Simulation summary

K2SrCdBiSb (I2_12_12_1, No. 24), same cell size and shape as K2CaCdBiSb by r2SCAN -> lowest zone-center optical phonon frequency (negative if imaginary) 45.49 cm-1